First-principles data

According to PET-OMat-S (machine-learned potential), the (11-20) surface of MgZn4S5 in R3m (7.8 Å film) has a specific surface energy of 0.41 J m-2. At the r2SCAN+D3(BJ) level, HfSSe in P3m1 shows a calculated largest eigenvalue gap in the neighborhood of the Fermi level of 1.039 eV and a calculated electronic gap between occupied and empty levels of 1.039 eV. At the PBE+D3(BJ) level, a sheet of beta-GaSe in P63/mmc (2 layers) shows a conduction band minimum below the vacuum level of 3.96 eV. In the lab, GaSe (phase not stated) shows an electron affinity of 3.35 eV. At the r²SCAN level, a (11-20) slab of MoSiC2 in P63mc, #186 (6.2 Å film) shows an E_vac − E_F of 4.76 eV. According to r²SCAN, the (10-10) surface of LaPtIn in P-62m (19.8 Å film) has an E_vac − E_F of 2.88 eV. At the PET-MAD-S 1.6 (machine-learned potential) level, Mg2CuAuSn2 in P-4m2, #115 shows an E_mix (ref. MgCuSn and MgAuSn, both F-43m) of 2.010 meV/atom. According to GGA-PBE, a (110) slab of ordered Sc0.5Al0.5N in P4/mmm, #123 (8.7 Å film) has a conduction band minimum below the vacuum level of 2.25 eV. At the LDA level, a (11-20) slab of Ba2SrSi6 in P-3m1, #164 (8.0 Å film) shows an E_vac − E_F of 3.50 eV.